{"compound": "As1 Be1 Lu3 S6 Si1", "space_group": "P6₃, #173", "method": "r2SCANh", "E_f [eV per atom]": -1.63}
{"compound": "Co1 H1 O5 V2", "space_group": "Cc, #9", "method": "r²SCAN", "largest atomic magnetic moment [μB]": 2.53, "spontaneous magnetization [T]": 0.00, "energy change from FM to the most stable non-FM ordering [meV per magnetic atom]": -112}
{"compound": "Ge1 Ir1 Li1", "space_group": "P4/nmm, #129", "method": "GGA-PBEsol", "magnetic moment [μ_B/atom]": 0.00}
{"compound": "Ba3Ti2O6(O2)", "space_group": "P1", "method": "HSE", "computed VBM–CBM gap [eV]": 3.26}
{"compound": "Cl4 Mg1 V1", "space_group": "P2/m, #10", "method": "r2SCAN linear response, mean field", "mean-field T_N from linear-response exchange constants [K]": 516}
{"compound": "CaZnF4", "space_group": "I41/a", "method": "HSE", "computed direct band gap [eV]": 7.76}
{"compound": "AgInF4", "space_group": "I-4m2", "method": "GGA-PBE", "magnetic moment [μ_B/atom]": 0.00}
{"compound": "K1 Na1 O5 Ti2", "space_group": "Cmme, #67", "method": "r²SCAN", "magnetic moment [μ_B/atom]": 0.00}
{"compound": "Co1 F3 Li1 O3 S1", "space_group": "P1̄, #2", "method": "r2SCAN+U", "magnetic moment [μ_B/atom]": 0.00}
{"compound": "Be1 Cr3 P2 Ta3", "space_group": "P6̄2m, #189", "method": "the learned potential PET-OMATPES, at its own relaxed structure and not DFT's", "V_0 (MLIP-relaxed structure) [Å³/atom]": 12.94, "E_f (MLIP energies, MLIP-relaxed geometries) [eV per atom]": -0.580, "energy relative to competing phases from a machine-learning potential at its own optimized geometries [meV/atom]": -14}
{"compound": "Co1 Li2 O4 Si1", "space_group": "Cm, #8", "method": "r2SCAN+U", "computed direct band gap [eV]": 3.76}
{"compound": "Cl6 Cu1 Pd1 Tl2", "space_group": "P2₁/m, #11", "method": "r2SCAN+rVV10", "theoretical density [g/cm3]": 5.11, "formation energy with respect to competing phases [meV/atom]": 30, "cohesive energy (E_coh) [eV per atom]": 3.05}